{"formula": "gas-phase reaction Ru(cymene) + C6H5OH → RuH(OC6H5)(cymene)", "case": "second reactant: a molecular model of a phenolic hydroxyl; surface modeled: an oxidised carbon mask, or a resist; cymene: p-cymene", "xc": "transition-state theory with Eckart tunneling on PW6B95-D3(BJ)//ωB97X-D3(BJ) (ωB97X-V for some structures)", "remark": "not checked against measurements; another of the model's groups binds in the highest saddle, which may lie too low; needs a change of spin, so may be far slower; another path, which needs no crossing of spins, may set the rate; overstated, as the saddle lies below the reactants", "log10 of the high-pressure rate constant k∞ (cm³ molecule⁻¹ s⁻¹) on the singlet potential energy surface at T = 100 °C": -9.6, "log10 of the high-pressure rate constant k∞ (cm³ molecule⁻¹ s⁻¹) on the singlet potential energy surface at T = 200 °C": -10.7, "log10 of the high-pressure rate constant k∞ (cm³ molecule⁻¹ s⁻¹) on the singlet potential energy surface at T = 300 °C": -11.8, "log10 of the high-pressure rate constant k∞ (cm³ molecule⁻¹ s⁻¹) on the singlet potential energy surface at T = 400 °C": -12.5}
{"formula": "vacancy on the Ga site near the interface of Si₃N₄ on both polar surfaces of Al₀.₂₅Ga₀.₇₅N", "case": "site 3.2 Å inside Al₀.₂₅Ga₀.₇₅N from interface 1, where the metal face (0001) of Al₀.₂₅Ga₀.₇₅N meets Si₃N₄, with 4 N nearest neighbours", "xc": "HSE", "remark": "one site in one model", "net spin moment of the cell at charge 0 [μB]": 3, "shortest N-N distance across the vacancy in charge state 0 [Å]": 3.43, "maximum Hirshfeld spin moment on a single atom (N), charge state 0 [μB]": 0.76}
{"formula": "unsupported (111) nanosheet comprising 6 cationic layers of m-HfO₂ (P21/c)", "case": "bare, doped with 1 Al for Hf and 1 interstitial H per 49 Å² cell, dopants in the middle layers", "xc": "one-shot HSE06 on r2SCAN+rVV10 orbitals and geometries", "remark": "not checked against measurements; the k-mesh can miss a band edge", "ionization energy of the surface with the higher vacuum level [eV]": 7.91, "ionization energy (IE) on the side with the lower vacuum energy [eV]": 7.72, "E_vac − E_CBM at the surface with the higher vacuum level [eV]": 2.29, "electron affinity relative to the lower of the film's two vacuum levels [eV]": 2.09, "calculated band gap Eg (counting any surface states) [eV]": 5.62}
{"formula": "surface reaction Mo(C₆H₆)₂(ads) → Mo(C₆H₆)(ads) + C₆H₆(ads) on Mo/N-terminated β-Mo₂N(001)", "xc": "optB88-vdW//rev-vdW-DF2", "remark": "the same calculation in rev-vdW-DF2 missed its lab check; the path may rise further; a lower path, on which other bonds change too, may exist; only an estimate, as no saddle converged", "saddle-point energy with respect to the gaseous reactant [eV]": -0.42}
{"formula": "hexagonal La2O3", "sg": "P-3m1", "case": "Al on La's site next to Y on La's site, charge +1, spin 1/2, about C1 symmetry, nucleus: Al with 4 O at 1.80 to 1.81 Å, part of the defect, 3.58 Å from the atom with the most spin", "xc": "PBEsol on HSE06 geometries", "remark": "a lower, rearranged state exists", "quadrupole coupling constant CQ(²⁷Al) [MHz]": 8.19, "net unpaired spin inside the atomic Voronoi polyhedron [electrons]": -0.001}
{"formula": "polar orthorhombic (Pca2_1) Hf₀.₅Zr₀.₅O₂, Mg on 3.12% of cation sites, compensating O vacancies on 1.56% of O sites, uncompensated O vacancies on 1.56% of O sites", "case": "zero stress, single Zr₁₆Hf₁₅MgO₆₂ SQS, single domain, axis 1 ∥ long axis, axis 3 ∥ P (fluorite reference)", "xc": "GGA-PBEsol", "remark": "not checked against measurements", "elastic modulus C11 [GPa]": 345, "elastic modulus C22 [GPa]": 373, "elastic modulus C33 [GPa]": 367, "elastic modulus C23 [GPa]": 124, "elastic modulus C13 [GPa]": 108, "elastic modulus C12 [GPa]": 137}
{"formula": "slab of Pca2_1 ZrO₂(001) in contact on both sides with the Si face of short-circuited WSi₂(001) electrodes", "case": "8 cation planes thick, tetragonal WSi2 strained to fit the film, abrupt single-domain model, polarization counted from cubic fluorite", "xc": "r2SCAN+rVV10", "remark": "not checked against measurements", "algebraically smaller principal strain of the electrode made commensurate with the film (compression negative) [%]": -0.2, "major principal strain imposed on the electrode to fit the film (positive in tension) [%]": 4.0}
{"formula": "diamond-cubic germanium", "sg": "Fd3̄m, no. 227", "case": "Cd on a lattice site (Cd(Ge)), at the measured lattice, charge -1, spin 1/2, about Cs symmetry, nucleus: Ge with 3 Ge at 2.42 to 2.43 Å and 1 Cd at 2.58 Å, with the most spin", "xc": "r2SCAN on HSE06 geometries", "remark": "probably depends on the cell's size; sensitive to the k-mesh; the isotropic part lacks core polarization", "isotropic hyperfine coupling A_iso of the ⁷³Ge nucleus [MHz]": -25.9, "⁷³Ge axial hyperfine parameter b (defined by A∥ = a + 2b) [MHz]": -10.4}
{"formula": "Si–C scission (cluster: Si(CH₃)(OH)₂-CH₃, model for: low-k OSG, etchant: aq. OH⁻)", "case": "associative pathway, 3 additional explicit waters, etchant concentration 1 mol/L", "xc": "r2SCAN-D4/SMD//B3LYP-D4", "remark": "this method missed its lab check; the change with temperature is unreliable; B3LYP-D4 and ωB97M-V disagree, so the saddle may be misplaced", "per-bond log10 TST rate (rate in s⁻¹) for 1 M etchant at T = 80 °C": -8.2}
{"formula": "bare W(100)", "case": "one impact of a neutral 25 eV He atom, incident along the normal, on a line that passes 1.81 Å from W at the top and 1.89 Å from W at the top, slab at 0 K", "xc": "PBEsol on r2SCAN geometries", "remark": "not checked against measurements; one trajectory, not a mean", "energy of the relaxed post-impact slab and all outgoing species at rest, relative to the initial slab plus the isolated projectile [eV]": 1.48}
{"formula": "aqueous Si-N acid hydrolysis of Si(OH)₃-NHSiH₃ (SiN cluster model) with H₃O⁺", "case": "associative pathway, 4 additional explicit waters, etchant concentration 1 mol/L", "xc": "ωB97M-V/C-PCM//B3LYP-D4", "remark": "this method missed its lab check; ωB97M-V's Si-N barriers are far below those from measured etch rates", "Δ‡G at 25 °C (greatest increase from the reactants or any preceding local minimum) [kJ/mol]": 33.1, "per-bond log10 TST rate (rate in s⁻¹) for 1 M etchant at T = 25 °C": 7.0}
{"formula": "aqueous-phase H₃O⁺-promoted hydrolysis of the Si–O linkage in Si(OH)₃-OH", "case": "no further explicit waters, etchant at 1 mol/L, associative path", "xc": "r2SCAN-D4/SMD//B3LYP-D4", "remark": "this method missed its lab check; the change with temperature is unreliable; with so few waters the barrier may be far off", "per-bond log10 TST rate (rate in s⁻¹) for 1 M etchant at T = 80 °C": 5.3, "per-bond log10 TST rate (rate in s⁻¹) for 1 M etchant at T = 160 °C": 5.8}
{"formula": "polar Pca2_1 Hf₀.₅Zr₀.₅O₂(001) slab between the Ti faces of two TiN(111) electrodes shorted together", "case": "8 cation planes thick, ordered alloy, rock-salt TiN strained to fit the film, abrupt single-domain model, polarization counted from cubic fluorite, with Ta in place of all the outermost cations and 1/2 O added for each outermost cation at its top interface, at the bottom electrode", "xc": "RPBE on r2SCAN+rVV10 geometries", "remark": "the same calculation in r2SCAN+rVV10 missed its lab check; includes any change in the interface's bonding", "n-type SBH difference between polarization states (away from minus toward the electrode) [eV]": 0.50}
{"formula": "clean Ir(111)", "case": "ordered monolayer of the thiol C12H23F3S (R-SH → RS* + ½ H2, R = 12,12,12-trifluorododecyl), Γ = 3.14 molecules nm⁻², 1/cell", "xc": "rev-vdW-DF2", "remark": "this kind of calculation missed its lab check", "monolayer thickness (top atom of the uncoated surface to top atom of the molecules, excluding H) [Å]": 11.6}
{"formula": "elemental silicon", "sg": "Fd3̄m, no. 227", "case": "interstitial vanadium atom at a 90° Shockley partial dislocation, Burgers vector 1/6⟨112⟩, line along ⟨110⟩, glide plane (111), core structure: glide set, with the single-period reconstruction, one defect per 15.4 Å of line", "xc": "r²SCAN", "remark": "this method missed its lab check; the clean core has a lower form, which was corrected for", "segregation energy to the dislocation for charge state +1, sign chosen so that positive means attraction [eV]": 0.26, "segregation energy to the dislocation for charge state +2, sign chosen so that positive means attraction [eV]": 0.18, "segregation energy to the dislocation for charge state 0, sign chosen so that positive means attraction [eV]": 0.57}
{"formula": "thermal ALD of MoSi₂ on Si-terminated hexagonal MoSi₂(101̄1) from Mo(CO)₆, then SiHCl₃, then H₂", "case": "doses: 10 Pa for 2 s then 100 Pa for 10 s then 100 Pa for 10 s, with 5 s purges", "xc": "a mean-field microkinetic model on r2SCAN+rVV10//rev-vdW-DF2 (worse than guessing on published processes)", "remark": "this model missed its lab check; the model has no sink for the precursor's carbon, so any that stays limits growth; some by-products' volatility is assumed; no growth of MoSi2; that may be false, as this functional puts deposition too far uphill", "net Mo GPC at 100 °C [atoms/nm²]": 0.00, "net Si GPC at 100 °C [atoms/nm²]": 0.00, "net Mo GPC at 200 °C [atoms/nm²]": 0.00, "net Si GPC at 200 °C [atoms/nm²]": 0.00, "net Mo GPC at 300 °C [atoms/nm²]": 0.00, "net Si GPC at 300 °C [atoms/nm²]": 0.00}